Relaxed structures from a DFT study of these cases:
- bis(cyclopentadienyl)ruthenium adsorbed on α-cristobalite SiO2(101) with 4.9 single silanols per nm²
- the reaction O-H* + RuCp2 → O-Ru(C5H5)* + CpH (RuCp2 = bis(cyclopentadienyl)ruthenium) on α-cristobalite SiO2(101) with 4.9 single silanols per nm²

They can include metastable forms and reference structures, such as a clean host or a free molecule. Learned potentials proposed many of the starting structures, and made any amorphous part.

A slab (H16O64Si32), relaxed in r2SCAN+rVV10 with the first 40 atoms held:
112
Lattice="12.8567 0 0 -2.0524 12.6918 0 0 0 30" pbc="T T F"
H 7.08 2.814 6
H 3.353 5.987 6
H -0.375 9.16 6
H 8.755 12.333 6
H 1.73 0.184 6.474
H 10.859 3.357 6.474
H 7.132 6.53 6.474
H 3.405 9.703 6.474
O 5.86 1.102 7.332
O 2.133 4.275 7.332
O 11.262 7.448 7.332
O 7.535 10.621 7.332
Si 6.589 2.542 7.355
Si 2.862 5.715 7.355
Si -0.866 8.888 7.355
Si 8.264 12.061 7.355
Si 2.254 0.294 7.843
O 9.266 0.518 7.774
Si 11.383 3.467 7.843
O 5.539 3.691 7.774
Si 7.656 6.64 7.843
O 1.812 6.864 7.774
Si 3.929 9.813 7.843
O 10.942 10.037 7.774
O 0 2.816 7.898
O 9.129 5.989 7.898
O 5.402 9.162 7.898
O 1.675 12.335 7.898
Si 5.232 0.017 8.345
O 2.383 1.84 8.29
Si 1.505 3.19 8.345
O 11.512 5.013 8.29
Si 10.634 6.363 8.345
O 7.785 8.186 8.29
Si 6.907 9.536 8.345
O 4.058 11.358 8.29
O 7.806 2.577 8.414
O 4.078 5.75 8.414
O 0.351 8.923 8.414
O 9.48 12.096 8.414
Si 10.78 11.239 8.849
Si 9.107 1.72 8.851
O 10.408 2.675 8.864
Si 5.376 4.892 8.856
O 6.68 5.846 8.864
Si 1.647 8.065 8.852
O 2.954 9.016 8.865
O -0.774 12.193 8.863
O 5.27 0.64 9.833
O 1.541 3.84 9.818
O 10.637 7.003 9.826
O 6.934 10.155 9.834
O 8.929 1.138 10.349
O 1.417 7.508 10.35
O 10.585 10.668 10.345
O 5.175 4.325 10.356
O 0.098 2.156 11.212
O 1.789 11.629 11.232
Si 4.612 0.361 11.275
Si 0.877 3.576 11.259
O 9.205 5.354 11.277
Si 9.995 6.769 11.287
O 5.485 8.497 11.282
Si 6.291 9.902 11.287
O 3.585 1.556 11.624
O -0.146 4.77 11.608
O 8.989 7.98 11.645
O 5.268 11.115 11.616
Si 9.429 1.364 11.873
Si 5.663 4.5 11.893
Si 1.934 7.663 11.875
Si 11.09 10.877 11.869
O 3.405 7.025 12.018
O 10.897 0.746 12.119
O 7.139 3.884 12.091
O -0.302 10.233 12.074
O 9.533 2.927 12.245
O -1.619 12.442 12.242
O 5.767 6.056 12.317
O 2.075 9.22 12.311
O 5.765 0.357 12.414
Si 12.446 1.122 12.356
O 2.044 3.575 12.378
Si 8.672 4.29 12.383
O 11.181 6.774 12.384
Si 4.927 7.43 12.375
O 7.442 9.924 12.418
Si 1.236 10.6 12.362
Si 5.079 12.252 12.748
O 8.381 0.578 12.832
Si 3.351 2.699 12.75
O 4.63 3.682 12.836
Si -0.377 5.893 12.757
O 0.907 6.875 12.843
Si 8.795 9.108 12.8
O 10.041 10.133 12.838
O -0.191 1.814 13.817
O 1.403 11.315 13.822
O 8.802 4.917 13.871
O 5.12 8.032 13.871
H 4.924 8.961 14.025
H 0.714 1.783 14.158
O 2.984 1.985 14.169
H 9.69 5.091 14.206
O -0.721 5.172 14.172
O 4.865 11.501 14.187
H 3.314 1.089 14.304
H -0.42 4.265 14.296
O 8.684 8.47 14.278
H 2.234 11.158 14.282
H 8.008 7.805 14.43
H 5.498 11.693 14.882

A slab (C5H20O64RuSi32), relaxed in r2SCAN+rVV10 with the first 40 atoms held:
122
Lattice="12.8567 0 0 -2.0524 12.6918 0 0 0 30" pbc="T T F"
H 7.08 2.814 6
H 3.353 5.987 6
H -0.375 9.16 6
H 8.755 12.333 6
H 1.73 0.184 6.474
H 10.859 3.357 6.474
H 7.132 6.53 6.474
H 3.405 9.703 6.474
O 5.86 1.102 7.332
O 2.133 4.275 7.332
O 11.262 7.448 7.332
O 7.535 10.621 7.332
Si 6.589 2.542 7.355
Si 2.862 5.715 7.355
Si -0.866 8.888 7.355
Si 8.264 12.061 7.355
Si 2.254 0.294 7.843
O 9.266 0.518 7.774
Si 11.383 3.467 7.843
O 5.539 3.691 7.774
Si 7.656 6.64 7.843
O 1.812 6.864 7.774
Si 3.929 9.813 7.843
O 10.942 10.037 7.774
O 0 2.816 7.898
O 9.129 5.989 7.898
O 5.402 9.162 7.898
O 1.675 12.335 7.898
Si 5.232 0.017 8.345
O 2.383 1.84 8.29
Si 1.505 3.19 8.345
O 11.512 5.013 8.29
Si 10.634 6.363 8.345
O 7.785 8.186 8.29
Si 6.907 9.536 8.345
O 4.058 11.358 8.29
O 7.806 2.577 8.414
O 4.078 5.75 8.414
O 0.351 8.923 8.414
O 9.48 12.096 8.414
Si 9.105 1.719 8.85
O 10.407 2.675 8.864
Si 5.376 4.892 8.855
O 6.681 5.845 8.865
Si 1.648 8.066 8.852
O 2.954 9.017 8.865
Si 10.781 11.24 8.851
O -0.774 12.195 8.863
O 5.277 0.665 9.817
O 1.545 3.827 9.826
O 10.633 6.984 9.835
O 6.92 10.164 9.831
O 8.913 1.13 10.34
O 5.174 4.33 10.358
O 1.426 7.509 10.352
O 10.601 10.676 10.353
O 0.07 2.16 11.213
O 1.812 11.631 11.199
Si 4.618 0.374 11.252
Si 0.873 3.566 11.264
O 9.201 5.348 11.318
Si 9.995 6.762 11.3
O 5.502 8.487 11.279
Si 6.283 9.911 11.289
O 3.564 1.553 11.585
O -0.133 4.775 11.611
O 5.247 11.097 11.646
O 8.999 7.981 11.651
Si 9.395 1.335 11.871
Si 5.652 4.499 11.897
Si 1.939 7.676 11.879
Si -1.76 10.888 11.881
O 3.409 7.041 12.039
O 10.872 0.726 12.104
O 7.122 3.872 12.113
O -0.285 10.273 12.106
O 9.508 2.899 12.251
O 5.757 6.05 12.335
O 2.078 9.234 12.305
O -1.635 12.455 12.263
O 5.765 0.403 12.384
Si 12.41 1.123 12.352
O 2.027 3.538 12.4
Si 8.66 4.268 12.402
O 11.183 6.766 12.396
Si 4.937 7.439 12.383
O 7.452 9.936 12.401
Si 1.262 10.627 12.353
Si 3.349 2.669 12.738
O 8.358 0.549 12.825
O 4.616 3.671 12.834
Si -0.364 5.894 12.762
O 0.909 6.89 12.846
Si 8.794 9.117 12.797
O 10.058 10.123 12.843
Si 5.033 12.232 12.792
O -0.254 1.828 13.815
O 1.474 11.368 13.799
O 8.778 4.853 13.91
O 5.153 8.053 13.873
H 4.949 8.983 14.026
H 2.383 11.346 14.133
H 3.266 0.963 14.165
H 0.638 1.777 14.18
O 3.062 1.908 14.155
H 9.647 5.136 14.217
O -0.681 5.164 14.179
O 4.758 11.526 14.219
H -0.444 4.232 14.251
O 8.656 8.479 14.275
H 6.404 2.516 14.479
H 7.854 7.981 14.459
C 6.616 2.083 15.446
H 8.856 1.936 15.474
Ru 6.797 0.038 15.77
C 7.915 1.782 15.98
H 4.574 1.747 16.306
C 5.644 1.677 16.424
C 7.734 1.211 17.284
C 6.341 1.155 17.557
H 8.52 0.839 17.924
H 5.886 0.728 18.436

A slab (C5H20O64RuSi32), relaxed in r2SCAN+rVV10 with the first 40 atoms held:
122
Lattice="12.8567 0 0 -2.0524 12.6918 0 0 0 30" pbc="T T F"
H 7.08 2.814 6
H 3.353 5.987 6
H -0.375 9.16 6
H 8.755 12.333 6
H 1.73 0.184 6.474
H 10.859 3.357 6.474
H 7.132 6.53 6.474
H 3.405 9.703 6.474
O 5.86 1.102 7.332
O 2.133 4.275 7.332
O 11.262 7.448 7.332
O 7.535 10.621 7.332
Si 6.589 2.542 7.355
Si 2.862 5.715 7.355
Si -0.866 8.888 7.355
Si 8.264 12.061 7.355
Si 2.254 0.294 7.843
O 9.266 0.518 7.774
Si 11.383 3.467 7.843
O 5.539 3.691 7.774
Si 7.656 6.64 7.843
O 1.812 6.864 7.774
Si 3.929 9.813 7.843
O 10.942 10.037 7.774
O 0 2.816 7.898
O 9.129 5.989 7.898
O 5.402 9.162 7.898
O 1.675 12.335 7.898
Si 5.232 0.017 8.345
O 2.383 1.84 8.29
Si 1.505 3.19 8.345
O 11.512 5.013 8.29
Si 10.634 6.363 8.345
O 7.785 8.186 8.29
Si 6.907 9.536 8.345
O 4.058 11.358 8.29
O 7.806 2.577 8.414
O 4.078 5.75 8.414
O 0.351 8.923 8.414
O 9.48 12.096 8.414
Si 9.107 1.72 8.849
Si 1.647 8.065 8.85
O 10.407 2.677 8.863
Si 5.377 4.893 8.856
O 6.681 5.846 8.864
O 2.953 9.016 8.865
Si 10.781 11.239 8.85
O -0.775 12.196 8.863
O 5.265 0.647 9.83
O 1.529 3.83 9.824
O 10.641 6.999 9.827
O 6.93 10.163 9.831
O 8.93 1.133 10.342
O 1.413 7.496 10.342
O 10.606 10.663 10.35
O 5.178 4.337 10.361
O 0.049 2.182 11.234
O 1.763 11.657 11.23
Si 4.602 0.383 11.272
Si 0.856 3.587 11.264
O 9.199 5.362 11.289
Si 9.991 6.774 11.284
O 5.475 8.514 11.273
Si 6.274 9.926 11.282
O 3.577 1.588 11.606
O -0.15 4.798 11.606
O 8.987 7.992 11.624
O 5.26 11.136 11.618
Si 9.392 1.358 11.876
Si 5.654 4.522 11.9
Si 1.932 7.674 11.863
Si 11.091 10.889 11.878
O 3.4 7.031 12.017
O 7.127 3.903 12.115
O -0.302 10.262 12.136
O 10.861 0.739 12.151
O 9.516 2.925 12.239
O -1.645 12.459 12.236
O 5.764 6.079 12.323
O 2.078 9.235 12.266
O 5.74 0.38 12.419
Si 12.41 1.131 12.368
O 2.016 3.576 12.391
Si 8.666 4.292 12.39
O 11.17 6.793 12.389
Si 4.919 7.453 12.37
O 7.435 9.933 12.407
Si 1.25 10.619 12.371
Si 3.34 2.716 12.745
O 8.331 0.595 12.822
O 4.607 3.715 12.836
Si -0.38 5.919 12.755
O 0.902 6.902 12.843
Si 8.785 9.116 12.777
O 10.028 10.148 12.84
Si 5.036 12.241 12.79
O -0.225 1.794 13.842
O 1.48 11.299 13.837
O 8.82 4.908 13.884
O 5.104 8.075 13.861
H 4.923 9.014 13.983
H 0.683 1.763 14.174
O 2.987 1.997 14.165
H 9.715 5.1 14.189
O -0.728 5.203 14.174
H 2.386 11.262 14.172
O 4.816 11.501 14.206
H 3.373 1.129 14.324
H -0.37 4.323 14.329
O 8.672 8.459 14.254
H 7.99 7.792 14.38
H 8.598 11.856 14.43
H 9.431 1.379 15.397
C 8.122 11.949 15.395
Ru 6.1 11.584 15.693
C 9.526 0.432 15.907
H 8.33 9.897 16.258
C 7.987 10.912 16.38
C 8.997 0.107 17.203
C 7.275 11.444 17.493
H 8.417 0.765 17.832
H 6.972 10.893 18.37

A slab (H16O64Si32), relaxed in r2SCAN+rVV10 with the first 40 atoms held:
112
Lattice="12.8567 0 0 -2.0524 12.6918 0 0 0 30" pbc="T T F"
H 7.08 2.814 6
H 3.353 5.987 6
H -0.375 9.16 6
H 8.755 12.333 6
H 1.73 0.184 6.474
H 10.859 3.357 6.474
H 7.132 6.53 6.474
H 3.405 9.703 6.474
O 5.86 1.102 7.332
O 2.133 4.275 7.332
O 11.262 7.448 7.332
O 7.535 10.621 7.332
Si 6.589 2.542 7.355
Si 2.862 5.715 7.355
Si -0.866 8.888 7.355
Si 8.264 12.061 7.355
Si 2.254 0.294 7.843
O 9.266 0.518 7.774
Si 11.383 3.467 7.843
O 5.539 3.691 7.774
Si 7.656 6.64 7.843
O 1.812 6.864 7.774
Si 3.929 9.813 7.843
O 10.942 10.037 7.774
O 0 2.816 7.898
O 9.129 5.989 7.898
O 5.402 9.162 7.898
O 1.675 12.335 7.898
Si 5.232 0.017 8.345
O 2.383 1.84 8.29
Si 1.505 3.19 8.345
O 11.512 5.013 8.29
Si 10.634 6.363 8.345
O 7.785 8.186 8.29
Si 6.907 9.536 8.345
O 4.058 11.358 8.29
O 7.806 2.577 8.414
O 4.078 5.75 8.414
O 0.351 8.923 8.414
O 9.48 12.096 8.414
Si 10.779 11.239 8.847
Si 9.106 1.719 8.854
O 10.408 2.674 8.864
Si 5.377 4.892 8.854
O 6.68 5.847 8.864
Si 1.648 8.064 8.851
O 2.951 9.02 8.865
O -0.772 12.191 8.865
O 5.254 0.635 9.836
O 1.543 3.842 9.818
O 10.639 7.003 9.826
O 6.942 10.163 9.829
O 1.431 7.496 10.348
O 10.577 10.667 10.342
O 8.928 1.141 10.353
O 5.177 4.326 10.354
O 0.122 2.148 11.215
Si 4.625 0.409 11.298
Si 0.878 3.579 11.257
O 9.22 5.349 11.282
Si 9.998 6.769 11.288
O 5.461 8.539 11.276
Si 6.289 9.932 11.281
O 1.8 11.676 11.329
O 3.601 1.609 11.634
O -0.158 4.765 11.6
O 8.99 7.979 11.643
O 5.291 11.163 11.599
Si 9.432 1.356 11.88
Si 5.678 4.528 11.883
Si 1.94 7.655 11.875
Si 11.083 10.867 11.863
O 3.416 7.037 12.044
O 10.909 0.745 12.102
O 7.144 3.894 12.085
O -0.309 10.21 12.058
O 9.536 2.921 12.249
O -1.614 12.429 12.248
O 5.793 6.09 12.277
O 2.058 9.215 12.304
O 5.795 0.435 12.415
Si 12.454 1.114 12.354
O 2.037 3.604 12.385
Si 8.68 4.286 12.386
O 11.187 6.782 12.384
Si 4.943 7.457 12.372
O 7.44 9.926 12.411
Si 1.222 10.593 12.375
O 8.403 0.566 12.847
Si 3.361 2.756 12.756
O 4.634 3.743 12.842
Si -0.378 5.888 12.752
O 0.912 6.864 12.84
Si 8.786 9.105 12.799
O 10.045 10.12 12.84
Si 5.078 12.271 12.761
O -0.188 1.806 13.815
O 8.799 4.912 13.874
O 5.166 8.043 13.869
O 1.422 11.282 13.854
H 5.058 8.987 14.03
H 0.716 1.784 14.158
O 2.998 2.06 14.186
H 9.681 5.099 14.217
O -0.715 5.169 14.169
O 4.85 11.506 14.182
H -0.436 4.253 14.282
O 8.674 8.464 14.274
H 3.485 1.265 14.421
H 7.933 7.878 14.452
H 3.943 11.53 14.503
H 1.014 10.822 14.591

A slab (C5H20O64RuSi32), relaxed in r2SCAN+rVV10 with the first 40 atoms held:
122
Lattice="12.8567 0 0 -2.0524 12.6918 0 0 0 30" pbc="T T F"
H 7.08 2.814 6
H 3.353 5.987 6
H -0.375 9.16 6
H 8.755 12.333 6
H 1.73 0.184 6.474
H 10.859 3.357 6.474
H 7.132 6.53 6.474
H 3.405 9.703 6.474
O 5.86 1.102 7.332
O 2.133 4.275 7.332
O 11.262 7.448 7.332
O 7.535 10.621 7.332
Si 6.589 2.542 7.355
Si 2.862 5.715 7.355
Si -0.866 8.888 7.355
Si 8.264 12.061 7.355
Si 2.254 0.294 7.843
O 9.266 0.518 7.774
Si 11.383 3.467 7.843
O 5.539 3.691 7.774
Si 7.656 6.64 7.843
O 1.812 6.864 7.774
Si 3.929 9.813 7.843
O 10.942 10.037 7.774
O 0 2.816 7.898
O 9.129 5.989 7.898
O 5.402 9.162 7.898
O 1.675 12.335 7.898
Si 5.232 0.017 8.345
O 2.383 1.84 8.29
Si 1.505 3.19 8.345
O 11.512 5.013 8.29
Si 10.634 6.363 8.345
O 7.785 8.186 8.29
Si 6.907 9.536 8.345
O 4.058 11.358 8.29
O 7.806 2.577 8.414
O 4.078 5.75 8.414
O 0.351 8.923 8.414
O 9.48 12.096 8.414
Si 9.1 1.718 8.847
Si 1.649 8.064 8.849
Si 10.78 11.239 8.849
O 10.409 2.667 8.867
Si 5.379 4.893 8.853
O 6.681 5.849 8.863
O 2.953 9.019 8.864
O -0.775 12.195 8.865
O 5.239 0.661 9.825
O 1.552 3.814 9.833
O 10.649 6.995 9.832
O 6.959 10.172 9.823
O 8.864 1.129 10.333
O 1.443 7.475 10.337
O 10.587 10.668 10.347
O 5.201 4.327 10.354
Si 4.632 0.403 11.296
O 0.152 2.138 11.273
Si 0.931 3.56 11.296
O 9.297 5.302 11.303
Si 10.041 6.74 11.303
O 5.525 8.508 11.256
Si 6.326 9.915 11.279
O 1.825 11.664 11.287
O -0.095 4.755 11.643
O 5.306 11.118 11.619
O 3.604 1.584 11.689
O 9.019 7.931 11.682
Si 9.412 1.298 11.841
Si 1.993 7.657 11.848
Si 5.724 4.52 11.877
Si -1.728 10.85 11.861
O 10.887 0.643 11.958
O 3.466 7.019 11.999
O -0.258 10.215 12.026
O 7.191 3.877 12.065
O 2.127 9.216 12.243
Si 12.399 1.073 12.316
O 9.565 2.85 12.253
O 5.854 6.08 12.278
O -1.625 12.414 12.277
O 5.835 0.431 12.374
O 2.084 3.564 12.426
Si 8.729 4.234 12.387
O 11.238 6.77 12.392
Si 4.988 7.437 12.351
O 7.493 9.919 12.395
Si 1.279 10.587 12.372
Si 3.431 2.741 12.818
O 4.684 3.754 12.841
Si -0.31 5.905 12.764
O 0.978 6.879 12.838
Si 8.825 9.09 12.803
O 10.102 10.084 12.846
Si 5.077 12.24 12.764
O 8.43 0.508 12.856
O 12.48 1.772 13.797
O 5.194 8.039 13.847
O 8.859 4.832 13.888
O 1.488 11.188 13.857
H 4.98 8.965 14.011
H 9.74 5.07 14.198
O -0.646 5.227 14.207
O 4.808 11.498 14.189
O 3.308 2.13 14.312
O 8.69 8.493 14.3
H 2.771 1.337 14.444
H 11.737 1.61 14.383
H -0.133 4.446 14.437
H 7.891 7.993 14.493
H 3.88 11.506 14.453
H 10.572 11.828 14.805
Ru 0.455 11.56 15.431
C -1.611 11.777 15.645
H 1 1.227 16.023
H -1.473 9.571 16.007
C 1.09 0.186 16.297
C -1.179 10.571 16.288
C -0.266 10.936 17.33
C -0.142 12.354 17.338
H 2.572 0.236 17.968
H 0.276 10.252 17.965

A slab (C5H20O64RuSi32), relaxed in r2SCAN+rVV10 with the first 40 atoms held:
122
Lattice="12.8567 0 0 -2.0524 12.6918 0 0 0 30" pbc="T T F"
H 7.08 2.814 6
H 3.353 5.987 6
H -0.375 9.16 6
H 8.755 12.333 6
H 1.73 0.184 6.474
H 10.859 3.357 6.474
H 7.132 6.53 6.474
H 3.405 9.703 6.474
O 5.86 1.102 7.332
O 2.133 4.275 7.332
O 11.262 7.448 7.332
O 7.535 10.621 7.332
Si 6.589 2.542 7.355
Si 2.862 5.715 7.355
Si -0.866 8.888 7.355
Si 8.264 12.061 7.355
Si 2.254 0.294 7.843
O 9.266 0.518 7.774
Si 11.383 3.467 7.843
O 5.539 3.691 7.774
Si 7.656 6.64 7.843
O 1.812 6.864 7.774
Si 3.929 9.813 7.843
O 10.942 10.037 7.774
O 0 2.816 7.898
O 9.129 5.989 7.898
O 5.402 9.162 7.898
O 1.675 12.335 7.898
Si 5.232 0.017 8.345
O 2.383 1.84 8.29
Si 1.505 3.19 8.345
O 11.512 5.013 8.29
Si 10.634 6.363 8.345
O 7.785 8.186 8.29
Si 6.907 9.536 8.345
O 4.058 11.358 8.29
O 7.806 2.577 8.414
O 4.078 5.75 8.414
O 0.351 8.923 8.414
O 9.48 12.096 8.414
Si 10.78 11.24 8.848
Si 9.101 1.717 8.853
O 10.407 2.67 8.865
Si 5.377 4.892 8.852
O 6.681 5.845 8.867
Si 1.649 8.068 8.858
O 2.96 9.011 8.862
O -0.776 12.196 8.865
O 5.266 0.695 9.801
O 1.564 3.808 9.836
O 10.648 6.978 9.839
O 6.941 10.152 9.834
O 8.884 1.132 10.345
O 10.578 10.673 10.346
O 5.171 4.325 10.353
O 1.43 7.541 10.371
O 1.911 11.54 11.102
Si 4.639 0.31 11.232
O 0.065 2.139 11.197
Si 0.897 3.525 11.271
O 9.256 5.303 11.306
Si 10.033 6.725 11.309
O 5.564 8.455 11.299
Si 6.331 9.884 11.3
O 3.532 1.436 11.618
O -0.085 4.744 11.637
O 9.032 7.932 11.689
O 5.294 11.067 11.659
Si 9.4 1.301 11.87
Si 5.675 4.472 11.883
Si 1.953 7.706 11.898
Si -1.72 10.86 11.853
O 10.878 0.669 12.028
O 3.426 7.059 12.026
O -0.243 10.251 12.006
O 7.152 3.86 12.066
O 5.824 0.418 12.319
Si 12.404 1.086 12.316
O 9.529 2.86 12.274
Si 1.293 10.665 12.346
O -1.619 12.429 12.262
O 2.051 3.445 12.412
Si 8.687 4.236 12.392
O 5.749 6.011 12.358
O 11.222 6.724 12.406
Si 4.956 7.417 12.392
O 2.084 9.241 12.384
O 7.513 9.919 12.4
Si 3.395 2.601 12.708
O 4.647 3.608 12.805
Si -0.315 5.871 12.779
Si 8.847 9.095 12.809
O 10.125 10.087 12.848
Si 5.048 12.227 12.765
O 8.398 0.497 12.854
O 0.943 6.88 12.861
O 1.502 11.562 13.644
O -0.279 1.796 13.78
O 8.779 4.853 13.888
O 5.168 8.02 13.888
H 4.934 8.941 14.053
O 3.225 1.812 14.166
H -0.444 4.179 14.22
O -0.593 5.132 14.203
H 9.647 5.107 14.219
O 4.705 11.541 14.202
H 0.42 1.402 14.33
O 8.715 8.496 14.306
H 3.751 11.541 14.372
H 7.921 7.991 14.503
H 3.259 2.374 14.946
Ru 0.332 12.486 14.995
H 10.39 11.941 15.108
H -0.749 9.907 15.48
C -1.575 11.982 15.717
C -0.661 10.893 15.913
C 0.935 0.425 16.468
H 0.43 1.376 16.561
C 0.397 11.376 16.745
H 1.272 10.82 17.047
C 2.168 0.06 17.078
H 2.79 0.697 17.691

A slab (C10H26O64RuSi32), relaxed in r2SCAN+rVV10 with the first 40 atoms held:
133
Lattice="12.8567 0 0 -2.0524 12.6918 0 0 0 30" pbc="T T F"
H 7.08 2.814 6
H 3.353 5.987 6
H -0.375 9.16 6
H 8.755 12.333 6
H 1.73 0.184 6.474
H 10.859 3.357 6.474
H 7.132 6.53 6.474
H 3.405 9.703 6.474
O 5.86 1.102 7.332
O 2.133 4.275 7.332
O 11.262 7.448 7.332
O 7.535 10.621 7.332
Si 6.589 2.542 7.355
Si 2.862 5.715 7.355
Si -0.866 8.888 7.355
Si 8.264 12.061 7.355
Si 2.254 0.295 7.843
O 9.267 0.518 7.774
Si 11.383 3.467 7.843
O 5.539 3.691 7.774
Si 7.656 6.64 7.843
O 1.812 6.864 7.774
Si 3.929 9.813 7.843
O 10.941 10.037 7.774
O 0 2.816 7.898
O 9.129 5.989 7.898
O 5.402 9.162 7.898
O 1.675 12.335 7.898
Si 5.232 0.017 8.345
O 2.383 1.84 8.29
Si 1.505 3.19 8.345
O 11.512 5.013 8.29
Si 10.634 6.363 8.345
O 7.785 8.186 8.29
Si 6.907 9.536 8.345
O 4.058 11.358 8.29
O 7.806 2.577 8.414
O 4.078 5.75 8.414
O 0.351 8.923 8.414
O 9.481 12.096 8.414
Si 9.106 1.72 8.849
Si 5.381 4.895 8.848
O 10.408 2.675 8.864
O 6.681 5.85 8.863
Si 1.649 8.066 8.857
O 2.953 9.019 8.864
Si 10.775 11.238 8.851
O -0.774 12.188 8.865
O 5.257 0.621 9.843
O 1.535 3.802 9.84
O 10.663 7.002 9.823
O 6.935 10.178 9.821
O 8.907 1.153 10.347
O 5.203 4.326 10.347
O 10.529 10.675 10.344
O 1.451 7.507 10.361
O 0.086 2.101 11.228
O 9.214 5.311 11.214
O 5.467 8.515 11.223
Si 4.611 0.379 11.3
Si 0.868 3.52 11.279
Si 9.994 6.732 11.26
Si 6.263 9.926 11.26
O 1.731 11.677 11.297
O 3.618 1.611 11.633
O -0.153 4.722 11.626
O 8.967 7.925 11.606
O 5.249 11.133 11.594
Si 9.394 1.348 11.877
Si 5.677 4.557 11.877
Si 1.921 7.686 11.903
Si 11.042 10.825 11.87
O -0.346 10.183 12.004
O 10.86 0.714 12.099
O 7.14 3.928 12.141
O 3.403 7.085 12.114
O 9.522 2.911 12.274
O 5.8 6.119 12.257
O 2.015 9.24 12.338
O -1.673 12.381 12.307
O 5.763 0.364 12.435
Si 12.405 1.074 12.368
O 2.004 3.498 12.431
Si 8.694 4.293 12.37
O 11.157 6.733 12.384
Si 4.942 7.484 12.365
O 7.426 9.923 12.383
Si 1.165 10.611 12.387
O 8.346 0.583 12.831
Si 3.39 2.737 12.776
O 4.605 3.798 12.816
Si -0.387 5.865 12.752
O 0.889 6.854 12.833
Si 8.733 9.049 12.751
O 10.011 10.037 12.836
Si 5.065 12.226 12.78
O -0.274 1.786 13.825
O 8.919 5.007 13.819
O 5.118 8.177 13.827
O 1.308 11.216 13.884
H 1.144 12.153 14.032
H 6.476 2.328 14.053
O 3.191 2.014 14.221
H 9.814 4.943 14.181
O -0.754 5.159 14.176
H 6.022 8.244 14.163
O 8.38 8.326 14.165
O 4.98 11.504 14.223
H 0.551 1.628 14.296
H 8.705 7.427 14.293
H 4.629 10.607 14.253
H -0.368 4.294 14.352
H 3.949 2.032 14.826
H 9.988 2.173 14.821
C 6.246 2.428 15.101
H 6.614 4.602 15.487
H 5.697 0.335 15.702
H 7.149 12.502 15.845
C 9.729 1.985 15.851
C 6.318 3.635 15.865
C 5.817 1.372 15.977
C 9.326 0.729 16.398
Ru 7.715 2.167 16.663
H 9.998 3.991 16.817
C 9.736 2.947 16.907
C 5.945 3.329 17.21
C 5.637 1.935 17.281
C 9.088 0.914 17.795
H 5.9 4.029 18.029
C 9.341 2.285 18.11
H 5.321 1.399 18.162
H 8.772 0.153 18.491
H 9.252 2.74 19.084
